Calculated properties

TiVMnFe (P4mm), at a pressure of 2.5 GPa / PET-OMAD-S (machine-learned potential) / volume per atom 11.8 Å3/atom